Computed values

[r2SCAN on r2SCAN+rVV10 geometries] clean (100) surface of germanium with p(2×2) ordering of buckled dimers, F atom (bonded to Ge of the surface; one of 2 alike) of the adsorbed product of the step WF5* → WF4* + F* (earlier: WF6 dissociates at its bond to F), coverage = 0.78/nm2 (remark: the product may have lower forms): ground-state Bader charge of F = -0.71 e, spread of the F 1s initial-state shifts across like atoms (highest minus lowest) = 0.15 eV
[DFT-r2SCAN] an extra F atom in amorphous TaC, in one cell, at the highest saddle of the easiest endless path, with nearby atoms Ta 2.13, Ta 2.16, C 2.27, Ta 2.27, C 2.32, Ta 2.34, Ta 2.67 Å away (remark: a learned potential made the glass): atoms-in-molecules (AIM) net charge on the F atom = -0.84 e, approximate partial atomic volume of fluorine = 7.1 Å^3, maximum host-atom displacement d_max (found for carbon) = 0.32 Å
[DFT-r2SCAN] NbN (P-6m2, no. 187), diffusion of interstitial fluorine, highest saddle point for 3D diffusion, F coordinated by 4 Nb and 3 N, host N displaced from lattice sites: QTAIM atomic charge q(F) = -0.80 e, fluorine atomic volume V from Bader partitioning = 7.2 Å^3
[r2SCAN on r2SCAN+rVV10 geometries] bare monoclinic HfO2(001), F atom (bonded to Mo; F-Mo 1.84 Å) of intact adsorbed MoF6, coverage 0.95 per nm² (remark: the surface is metastable, as it has a lower form; partly dissociated, with a bond stretched by over 18%; at best metastable, as a reacted form is lower; a bond of the surface opens; less sure, as electrons probably drifted into a level that the hole pulls down): Bader charge on F in the core-hole state, including the charge of the hole = 0.06 e, adsorbate's uptake of Bader electrons in response to core ionisation (overstates the charge transfer) = 0.39
[r2SCAN on r2SCAN+rVV10 geometries] bare Ta(110), F atom (in C4F2; bonded to C; F-C 1.35 Å) of reacted hexafluorobutadiene (split into 4 × F (on Ta) and C4F2 (on Ta)), coverage 0.81 per nm² (remark: other products may be lower): ground-state Bader charge of F = -0.67 e, Bader charge on F in the core-hole state, including the charge of the hole = 0.02 e, adsorbate's uptake of Bader electrons in response to core ionisation (overstates the charge transfer) = 0.75
[r2SCAN on r2SCAN+rVV10 geometries] (101) surface of α-cristobalite SiO2 bearing 2.4 trimethylsiloxy and 2.4 OH groups per square nanometer, F atom (in F3S; bonded to S; F-S 1.73 Å; one of 2 alike) of reacted SF4 (split into CH3F3S (with CH3 from the slab, with no bond to the surface) and F (on Si)), coverage = 0.61/nm2 (remark: one of several forms of this termination; other products may be lower): ground-state Bader charge of F = -0.67 e, Bader charge on F in the core-hole state, including the charge of the hole = 0.03 e, adsorbate's uptake of Bader electrons in response to core ionisation (overstates the charge transfer) = 0.21, spread of the F 1s initial-state shifts across like atoms (highest minus lowest) = 0.08 eV